{"formula": "monoclinic TiO (001)/rhombohedral RbLaO2 (0001) interface", "xc": "r²SCAN+rVV10", "minimum distance across the interface d_min [angstrom]": 2.87, "interface dipole Δ [eV]": 2.30}
{"formula": "hexagonal Zn (0001)/rhombohedral KSmS2 (10-14) interface", "xc": "r²SCAN+rVV10", "minimum distance across the interface d_min [angstrom]": 2.44, "interface dipole Δ [eV]": 1.11}
{"formula": "tetragonal MnGa (001)/tetragonal Pb2ZrTiO6 (100) [perovskite (110)] interface", "xc": "r²SCAN+rVV10", "minimum distance across the interface d_min [angstrom]": 1.91}
{"formula": "Pm-3m Ni3Ge(100) on Pm-3m SrTiO3(100)", "xc": "r²SCAN+rVV10", "minimum distance across the interface d_min [angstrom]": 1.92, "interface dipole Δ [eV]": 0.900}
{"formula": "α-Al (111)/rhombohedral InGaZnO4 (11-20) interface", "xc": "r²SCAN+rVV10", "minimum distance across the interface d_min [angstrom]": 1.80, "interface dipole Δ [eV]": 0.182}
{"formula": "P6/mmm LaGa2(10-12) on Cmcm InPO4(112)", "xc": "r²SCAN+rVV10", "minimum distance across the interface d_min [angstrom]": 2.04, "interface dipole Δ [eV]": -2.91}
{"formula": "tetragonal FePt (001)/hexagonal GaN (11-20) interface", "xc": "r²SCAN+rVV10", "minimum distance across the interface d_min [angstrom]": 1.98, "interface dipole Δ [eV]": 0.385}
{"formula": "C49 ZrSi2 (010)/cubic In2O3 (100) interface", "xc": "r²SCAN+rVV10", "minimum distance across the interface d_min [angstrom]": 1.76}
{"formula": "Pm-3m TiIr3(111) on I4122 CdAs2(100)", "xc": "r²SCAN+rVV10", "minimum distance across the interface d_min [angstrom]": 2.36, "interface dipole Δ [eV]": 1.54}
{"formula": "hexagonal Hf (0001)/tetragonal BaO2 (001) interface", "xc": "r²SCAN+rVV10", "minimum distance across the interface d_min [angstrom]": 1.95, "interface dipole Δ [eV]": 1.83}
{"formula": "fcc Cu (100)/tetragonal Ba2OTe (001) interface", "xc": "r²SCAN+rVV10", "minimum distance across the interface d_min [angstrom]": 2.94, "interface dipole Δ [eV]": 2.17}
{"formula": "rhombohedral Ni3S2 (10-11)/anti-K2NiF4-type Ca4P2O (001) interface", "xc": "r²SCAN+rVV10", "minimum distance across the interface d_min [angstrom]": 2.22, "interface dipole Δ [eV]": 1.48}